Calculated properties

| crystal | system | functional | remark | areal binding energy per interlayer interface [meV/Å^2] |
|---|---|---|---|---|
| 5-layer WS2 stack with AbA CaC AbA BaB AcA stacking | site order: bottom to top, uppercase = anion | rev-vdW-DF2 | not checked against measurements; this method probably binds layers somewhat too strongly | 22.62 |